Task: estimate the DFT (LDA) result for tetragonal Nb$_5$CuAl$_4$ (P4/mmm) (+1.6% (110) biaxial strain).
Answer: electronic DOS in a window of about ±0.2 eV centered on the Fermi energy 0.586 states/eV per atom

Task: estimate the DFT-r2SCAN result for tetragonal YHf$_2$Al$_4$ (I4/mmm) (+0.8% (001) biaxial strain) (remark: doubtful: the average over energy may be far from the value at the Fermi level itself, and can even change the other way).
Answer: electronic DOS in a window of about ±0.2 eV centered on the Fermi energy 0.703 states/eV per atom

Task: estimate the WC result for ZrTaCoSi2 (I-4m2).
Answer: electronic DOS in a window of about ±0.2 eV centered on the Fermi energy 0.708 states/eV per atom, spin polarization P close to the Fermi level -1.83 % and highest spin moment of any atom 1.067 μ_B

Task: estimate the WC result for orthorhombic BaAu (Pnma) (+1.5% [010] uniaxial strain).
Answer: electronic DOS in a window of about ±0.2 eV centered on the Fermi energy 0.636 states/eV per atom